First-principles data

HSE06 (relaxed in HSE06) + transition-state theory with r2SCAN prefactors predicts that interstitial hydrogen in amorphous indium gallium oxide (In:Ga = 2:1) (sample #5, 180 atoms) (remark: a learned potential made the glass; the activation energy is too high, to judge by measurements) has a common logarithm of the defect's diffusion coefficient in cm² s⁻¹, charge state +1, 100 °C of -17.7, a common logarithm of the defect's diffusion coefficient in cm² s⁻¹, charge state +1, 200 °C of -14.3, a common logarithm of the defect's diffusion coefficient in cm² s⁻¹, charge state +1, 300 °C of -12.0 and a common logarithm of the defect's diffusion coefficient in cm² s⁻¹, charge state +1, 400 °C of -10.5.

a mean-field microkinetic model on RPBE//rev-vdW-DF2 (worse than guessing on published processes) gives AB-type thermal ALD of PtSi (A = PtF6, B = SiH3Cl) on Si-terminated PtSi(011) (cell axes b < a < c) (doses: 10 Pa for 2 s then 100 Pa for 10 s, with 5 s purges) (remark: this model missed its lab check; some by-products' volatility is assumed; saturation is unsure, as dense layers rebuild the surface; no growth of PtSi; that may be false, as this functional puts deposition too far uphill; not yet steady) a net Pt loading per cycle at T = 400 °C of 0.00 atoms/nm² and a net Si loading per cycle at T = 400 °C of 0.00 atoms/nm².

CCSD(T)//ωB97X-D3(BJ) gives the gas-phase DEA reaction OsOCl + e⁻ → OsCl + O⁻ (remark: not checked against measurements; some of this molecule's thresholds have a large triples correction) a thermodynamic threshold (T = 0 K) of 4.74 eV.

r2SCAN+rVV10 predicts that the ligand transfer F* + Hhfac → hfac* + HF, which hands hfac to a top Mg atom (originally bonded to 5 F) on MgF2(110) (in-plane supercell area: 1.58 nm2) (remark: not checked against measurements) has an adsorption energy of the reactant in the initial state, negative when bound of -1.56 eV and an E_rxn for the most stable form of the surface found, isolated reactants to isolated products of -0.69 eV.